With r2SCAN meta-GGA, we obtain for aluminium cyclohexaphosphate (AlP₃O₉) an average Bader charge of Al of 2.64 e, an average Bader charge of P of 3.90 e and an average Bader charge of O of -1.59 e. With r2SCAN meta-GGA, we obtain for Ag₂NiSc₆ (space group Amm2, no. 38) a Sc 3d projected DOS at the Fermi level (states/eV per Sc atom) of 1.13, a Ni 3d projected DOS at the Fermi level (states/eV per Ni atom) of 0.26 and an Ag 4d projected DOS at the Fermi level (states/eV per Ag atom) of 0.055.